Simulation summary

[r2SCAN meta-GGA] monoclinic hafnium oxide [P21/c], substitutional Sr impurity at the Hf site (Sr_Hf), total spin moment of 2 μB in the +2 charge state and 1 μB in the +1 charge state, with a metastable structure in the +2 charge state (remark: one charge would lose its carrier to a band; depends on the cell's size; such values missed their lab check): 0 K emission peak width (FWHM) for capture of a CBM electron by the +2 charge state = 0.38 eV